Calculated properties

Q: What does DD-PBE0 give for interstitial H in amorphous In-Ga-O with an In/Ga atomic ratio of 1/1 (Fermi level at the conduction band edge, relative to ½H₂) (remark: a learned potential made the glass; the activation energy is too high, to judge by measurements)?
A: The sample-to-sample standard deviation of the sum of the lowest formation energy and the long-range migration barrier, charge state +1 is 0.10 eV.

Q: What does HISS give for O-site vacancy in 5:1 Ga:Zn amorphous oxide (cation atomic ratio) (Fermi level at the conduction band edge, relative to ½O₂) (remark: a learned potential made the glass; not checked against measurements)?
A: The sample-to-sample standard deviation of the sum of the lowest formation energy and the long-range migration barrier, charge state +2 is 0.29 eV.

Task: estimate the r2SCAN meta-GGA result for O-vacancy defect in low-density a-InGaZnO₄ (5.53 g cm⁻³) (Fermi level at the conduction band edge, relative to ½O₂) (remark: a learned potential made the glass; not checked against measurements).
Answer: sample-to-sample standard deviation of the sum of the lowest formation energy and the long-range migration barrier, charge state +2 0.19 eV